First-principles data

Within GGA-PBEsol, cadmium incorporated on the gold sublattice ($\mathrm{Cd_{Au}}$) in Ga$_{3}$AuLa$_{3}$Ge$_{2}$ (No. 157) (substitution level 1/6) is found to have an average DOS within approximately ±0.4 eV of the Fermi level of 0.469 states/eV per atom.
Within HSE06 hybrid DFT, a SnAu$_{2}$Sb(11$\bar{2}$0) slab (No. 160) (film thickness 10.3 Å) is found to have a calculated band gap of 0.00 eV.
The (10-10) surface of ScPt3Al2 (P63/mmc) (7.4 Å film) was studied in GAM, where its work function Φ equals 4.35 eV.
Within GW (G0W0@HSE06), K2BrClF2 (Fmm2) is found to have a calculated band gap of 6.44 eV.
Within GGA-PBEsol, FeMn$_{4}$Hf$_{5}$ (No. 123) (remark: without LO-TO splitting) is found to have a highest phonon wavenumber at q = 0 (without LO–TO splitting) of 229 cm⁻¹.
Within r2SCAN meta-GGA, Zr2CuGe4 (Cmcm) is found to have a formation enthalpy of -0.57 eV per atom.
A neutral lanthanum-site vacancy ($\mathrm{V_{La}}$) in Zn$_{4}$La (No. 63) (supercell of 30 atoms) was studied in HSE12, where its average DOS within approximately ±0.4 eV of the Fermi level equals 0.452 states/eV per atom.
Within GGA-PBEsol, a Zn$_{8}$Cu(100) slab (No. 139) (film thickness 8.0 Å) is found to have a work function Φ of 4.29 eV.
Within MACE-MPA-0 (machine-learned potential), a NiCuLaGe$_{2}$(100) slab (No. 129) (film thickness 6.3 Å) is found to have an E$_{surf}$ of 1.15 J/m^2.
Within PET-OMat-S (machine-learned potential), a neutral sulfur-on-selenium antisite defect ($\mathrm{S_{Se}}$) in Zn$_{2}$MgS$_{2}$Se (No. 8) (36-atom simulation cell, with respect to the elemental phases) is found to have a defect formation enthalpy ΔH$_{f}$ of -0.23 eV.
Lutetium incorporated on the yttrium sublattice ($\mathrm{Lu_{Y}}$) in hexagonal Y$_{3}$Ge$_{5}$ (No. 190) (substitution level 1/12) was studied in HSE03, where its average DOS within approximately ±0.4 eV of the Fermi level equals 0.259 states/eV per atom.
Antimony incorporated on the selenium sublattice ($\mathrm{Sb_{Se}}$) (site 3 of 4) in ordered TiW$_{0.5}$Mo$_{0.5}$Se$_{4}$ (No. 44) (substitution level 1/16) was studied in r2SCAN meta-GGA (remark: doubtful: it includes the strain energy of another functional's geometry), where its substitutional energy equals 2.15 eV.